First-principles data

compound & symmetry & theory & result \\
\hline
Np$_5$YP$_6$ & C2/m & r2SCAN & states at the Fermi level 0.23 per eV per atom \\
Nb12Pd3In & Pmmm & r2SCAN & resistivity times mean free path along worst axis 21.8 ×10⁻¹⁶ Ω m² \\
C$_6$H$_4$Cl$_2$CoN$_2$ & Pnma & r2SCAN+rVV10 & mean Bader charge (Co) 1.25 e; mean Bader charge (C) 0.36 e; mean Bader charge (N) -1.29 e; mean Bader charge (H) 0.13 e; mean Bader charge (Cl) -0.66 e \\
Pt$_2$LaSr & P2$_1$/m & r2SCAN & states at Fermi level with spin-orbit coupling 0.52 per eV per atom \\
Zn4MnS5 & Cm & r2SCAN & elastic constant (C11) 131 GPa; elastic constant (C12) 40.9 GPa; elastic constant (C13) 52.7 GPa; elastic constant (C22) 124 GPa; elastic constant (C23) 56.9 GPa; elastic constant (C33) 116 GPa \\
GaNi$_8$Ge$_2$ & C2/m & r2SCAN & reflectance (450 nm) 47 %; reflectance (550 nm) 54 %; reflectance (633 nm) 60 %; reflectance (650 nm) 61 % \\
Sn$_4$Zn$_3$PdSr$_2$ & P-4m2 & r2SCAN & nearest neighbours (Zn–Sn) 2.63 Å; nearest neighbours (Pd–Sn) 2.71 Å; nearest neighbours (Sr–Sn) 3.52 Å \\
PaBr$_5$ & P2$_1$/c & r2SCAN & r2SCAN gap without the coupling 2.12 eV \\
Nb$_2$CuS$_4$ & P3m1 & r2SCAN+rVV10 & hydrostatic bulk modulus 63.8 GPa \\
cubic antiperovskite AlLa$_3$N & - & r2SCAN+rVV10 & plasma frequency 3.37 eV; rms Fermi velocity 5.00 ×10⁵ m/s; resistivity times mean free path 21.8 ×10⁻¹⁶ Ω m² \\
BaSr3Ca2Mo2O12 & R3m & r2SCAN & distance to the next valence band 0.01 eV \\
CuRu$_3$Sc$_4$ & P4/mmm & r2SCAN & nearest neighbours (Sc–Ru) 2.75 Å; nearest neighbours (Sc–Cu) 2.79 Å \\
SnNi$_2$Tm$_6$ & Immm & r2SCAN & elastic constant (C11) 107 GPa; elastic constant (C12) 37.0 GPa; elastic constant (C13) 57.5 GPa; elastic constant (C22) 108 GPa; elastic constant (C23) 44.0 GPa; elastic constant (C33) 107 GPa \\
C$_{12}$H$_9$N$_2$O$_5$PV & P2$_1$/m & r2SCAN+rVV10 & energy of formation -0.60 eV/atom \\
Au$_4$Mg$_4$Sr$_3$ & Immm & r2SCAN & interband ε2 (0.5 eV) 95; interband ε2 (0.75 eV) 69; interband ε2 (1 eV) 44; interband ε2 (1.25 eV) 32; interband ε2 (1.5 eV) 21; interband ε2 (2 eV) 10 \\
CuRh$_9$Mn$_2$ & P4/mmm & r2SCAN & energy of formation -0.12 eV/atom \\